MN12-SX predicts that tetragonal AgMg2PtSb2 in P-4m2, tetragonal has a calculated energy gap of 0.0 eV.